DFT results

optB86b-vdW on r2SCAN geometries gives dissolved Ru in MoC (P-6m2) (rich limits set by the pure elements or spontaneous vacancies, ignoring other compounds) (remark: the same calculation in r2SCAN missed its lab check) a Mo-rich equilibrium activation enthalpy of diffusion via V_Mo, with its most stable site as the zero of energy of 9.19 eV and an activation energy for Mo-vacancy-mediated diffusion at equilibrium under C-rich conditions, referenced to the most stable site of 8.74 eV.
ωB97X-D3(BJ) predicts that gaseous GeH3Cl⁻ (doublet, anion of: chlorogermane) has a max. Hirshfeld spin on any one H atom of 0.12 and a Cl Hirshfeld spin population of 0.21.
LAK on r2SCAN geometries predicts that an O atom (bonded to 2 In and 1 Zn; 3.30 Å from the defect) at interstitial H (charge +1; as a hydroxyl; nearest metals Ga at 2.5 Å, In at 2.7 Å, In at 2.7 Å, In at 2.8 Å and Zn at 3.1 Å) in low-density amorphous InGaZnO4 (5.53 g/cm³) (remark: such values missed their lab check; a learned potential made the glass) has a ¹⁷O C_Q of 5.13 MHz.
DD-r2SCAN predicts that Ga on Si's site next to a vacancy of Si in diamond cubic Si (Fd-3m) (net spin 0 μB at charge +1 and 1 μB at charge 0) has a mass-weighted displacement ΔQ between charge states +1 and 0 of 2.73 amu^½ Å and a largest atom displacement on changing charge state, +1/0 of 0.27 Å.
PBEsol gives anatase TiO2 with 1 Lu for Ti and 1 interstitial H in 8 formula units (lowest arrangement found, stress-free, space group Cm, the ideal anatase cell's axes a ≤ b) (remark: not checked against measurements; includes local shifts around the defects) an avg. Ti polar shift ∥ a of 0.000 Å, an average Ti polar off-centering along b of 0.037 Å and an average Ti polar off-centering along c of 0.027 Å.
rev-vdW-DF2//r2SCAN+rVV10 gives the reaction Ga* + F* + Hacac(g) → Ga(acac)* + HF(g) at a top Ga atom (originally bonded to 5 F) on amorphous GaF3 (1.39 nm² cell) (remark: not checked against measurements; one site of one small amorphous model) a reaction energy ΔE for taking up the ligand of -0.84 eV.
LDA predicts that antipolar o-ZrO2 (Pbca) with 12.5% of cation sites occupied by In and 12.5% by Ta (fully relaxed, single Zr24In4Ta4O64 SQS) (remark: not checked against measurements) has a shortest axis of the pseudocubic unit cell of 4.974 Å, an intermediate pseudocubic lattice constant of 5.025 Å and a longest cell edge in the pseudocubic setting of 5.196 Å.
rev-vdW-DF2 predicts that CHC adsorbed on Ru(10-11) (remark: this method missed its lab check) has a formation energy with CH4(g) and H2(g) as reference states of 1.50 eV.
HSE06 + Boltzmann transport with a constant relaxation time gives orthorhombic YCoC2 (#38) (crystal structure from r²SCAN, cell edges a, b, c in order of increasing length) (remark: the same calculation in r2SCAN missed its lab check on Hall coefficients for a constant mean free path; the mean Hall coefficient's sign depends on the scattering that is assumed) an ordinary RH (B ∥ a, B → 0, 295 K) of 10.8 ×10⁻¹⁰ m³/C, an ordinary RH (B ∥ b, B → 0, 295 K) of 3.82 ×10⁻¹⁰ m³/C, a weak-field ordinary Hall constant at 295 K for a c-axis field (positive if hole-like) of -19.2 ×10⁻¹⁰ m³/C and an ordinary RH at 295 K (low-field limit, directional average, negative if electron-like) of -1.53 ×10⁻¹⁰ m³/C.
r²SCAN predicts that an O atom (bonded to 2 In and 1 Ga; 3.13 Å from the defect) at interstitial H (charge -1; as H on metal; nearest metals In at 1.8 Å, In at 2.0 Å, Ga at 2.8 Å, In at 3.0 Å and Ga at 3.1 Å) in indium gallium oxide (amorphous, 3 In per 1 Ga) (remark: such values missed their lab check; a learned potential made the glass; usually not the lowest form at this charge) has a ¹⁷O C_Q of 5.58 MHz and an asymmetry parameter of the nuclear quadrupole interaction of 0.39.
ωB97M-V//ωB97X-D3(BJ) gives SiI4⁺(g) dissociating from its rearranged geometry to SiI3(g) and I⁺(g) (remark: not checked against measurements) a 0 K dissociation energy of 3.94 eV.
ωB97M-V//ωB97X-D3(BJ) gives the gas-phase dissociative electron attachment e⁻ + Rh(CO)2(NO) → Rh(CO)2 + NO⁻ (remark: not checked against measurements; unsure, as CCSD(T) disagrees) a 0 K thermochemical threshold energy of 1.48 eV.
transition-state theory on r2SCAN+rVV10 gives the reaction [S]* + Mo(CO)6 → [S]Mo(CO)5* + CO at a full inhibitor layer of hexanethiol (bound by HexSH → C6H13* + S* + ½ H2; 2.6 per nm²) on Mo(110) (clean surface) (supercell area 1.54 nm², p_gas = 10 Pa) (remark: not checked against measurements; an unconfirmed saddle; the separated products may be too high; with estimated vibrations) a log10 of the net turnover frequency in s⁻¹ at 150 °C, neglecting competing reactions of -7.0, a log10 of the net turnover frequency in s⁻¹ at 250 °C, neglecting competing reactions of -6.1 and a log10 of the net turnover frequency in s⁻¹ at 350 °C, neglecting competing reactions of -5.4.
transition-state theory on r2SCAN+rVV10 gives the reaction O-H* + Hf(NMe2)4 → O-Hf(NMe2)3* + HNMe2 (Hf(NMe2)4 = tetrakis(dimethylamido)hafnium) at a full inhibitor layer of butanethiol (bound by BuSH + OH* → C4H9S* + H2O; 3.0 per nm²) on hydroxylated monoclinic ZrO2(-111) with 4.5 bridging OH nm⁻² (supercell area 1.33 nm², p_gas = 10 Pa) (remark: not checked against measurements; with estimated vibrations) a log10 A (s⁻¹), reaction from the adsorbed state, 250 °C of 7.1 and a log k (base 10, k in s⁻¹) for the surface reaction from the adsorbed state at 250 °C of -4.7.
RPBE + defect scattering theory gives a nitrogen interstitial in cubic Al3Sc (#221) (remark: not checked against measurements) a residual resistivity per atomic percent in the dilute limit of 17.5 μΩ cm per at.%.
r2SCAN ΔSCF on r2SCAN+rVV10 geometries gives an O atom (bonded to H and C; donating an H bond to O) of intact adsorbed HCOOH on amorphous Al2O3 surface at a coverage of 7.2 OH per nm² (adsorption density 0.90 nm⁻²) (remark: not checked against measurements; one small patch, and a learned potential made the glass; the surface is metastable, as it has a lower form; at best metastable, as a reacted form is lower) an initial-state part of the O 1s shift (relative to O bonded to H and C in gaseous HCOOH) of 0.31 eV.
r2SCAN+rVV10//rev-vdW-DF2 predicts that cyclo[CCH2CH2CHCHCHCH2CH]_ad + O_ad → cyclo[CCCH2CH2CHCHCHCH2]_ad + OH_ad on the (211) surface of Rh (remark: not checked against measurements; the slab's lower magnetic state isn't used) has a reaction energy E_rxn, non-interacting separate adsorbates of -0.90 eV.
PBE0-D3(BJ) on r2SCAN+rVV10 geometries predicts that one H2O molecule in non-crystalline SiO2 of normal mass density from a bond-switching simulation (remark: not checked against measurements; the glass is a bond-switching model) has a solution energy E_sol at the lowest-energy site (gas-phase reference, negative = bound, median over 5 simulation cells) of -0.49 eV.
ωB97M-V//ωB97X-D3(BJ) predicts that electron-impact ion-pair formation from gas-phase FeOF2 giving FeOF⁺ and F⁻ (remark: not checked against measurements; a ground state's spin is unsure) has a 0 K thermochemical threshold energy of 10.91 eV.
transition-state theory on rev-vdW-DF2//r2SCAN+rVV10 predicts that the reaction MoOF4 → MoOF3* + F* at a full inhibitor layer of acetic acid (bound by AcOH → C2H3O2* + ½ H2; 7.4 per nm²) on W(110) (clean surface) (supercell area 1.48 nm², p_gas = 10 Pa) (remark: not checked against measurements; an unconfirmed saddle; each molecule is taken to wait as the bound ion; its electronic state is in doubt; the adsorbed precursor is ionized, so this holds only at about one per cell; the inhibitors move aside, over an unknown barrier; the product can fall back, so it assumes a further step that takes 1 s; the top may be a constrained point on the way into the layer; with estimated vibrations) has a log10 of the net turnover frequency in s⁻¹ at 250 °C, neglecting competing reactions of -13.7, a log10 of the net turnover frequency in s⁻¹ at 400 °C, neglecting competing reactions of -11.5 and a log10 of the net turnover frequency in s⁻¹ at 550 °C, neglecting competing reactions of -11.8.
LDA predicts that wurtzite GaN with Li on 12.5% of the cation sites and Ta on 12.5% of the cation sites (stress-free, one quasi-random Ga36Li6Ta6N48 cell, single domain) (remark: not checked against measurements; the gap is narrow, which makes responses unsure) has a piezoelectric stress coefficient e31 of -0.63 C/m², a piezoelectric stress coefficient e15 of -0.24 C/m² and an e31,eff of a substrate-clamped thin film of -0.59 C/m².
transition-state theory on HSE06-D3(BJ)//r2SCAN+rVV10 predicts that the reaction Ru(PhEt)(Et-chd) → C16H21Ru* + H* (by C-H scission; Ru(PhEt)(Et-chd) = (1-ethyl-1,4-cyclohexadiene)(ethylbenzene)ruthenium) on native copper oxide modeled as Cu2O(100) with 5.6 bridging OH nm⁻² (supercell area 1.43 nm², p_gas = 10 Pa) (remark: r2SCAN+rVV10 missed its lab check on sticking probabilities; a lower path may exist; crowded by its periodic images; with estimated vibrations) has a log k (base 10, k in s⁻¹) for the surface reaction from the adsorbed state at 250 °C of -3.9.
ωB97X-D3(BJ) gives the gas-phase oxidative addition RhCl(PF3)2 + CH3OH → RhH(CH3O)Cl(PF3)2 (remark: a species has a lower, rearranged form) a Hirshfeld charge of the rhodium atom in the product of 0.28 e.
r²SCAN gives a zinc atom occupying a tin lattice site complexed with a fluorine atom occupying an oxygen lattice site in tetragonal rutile SnO2 (charge -1, atom: F with 2 Sn at 2.10 to 2.13 Å, 1 Zn at 2.37 Å and 1 O at 2.67 Å, part of the defect) a ground-state partial charge on fluorine from Bader analysis of -0.78 e.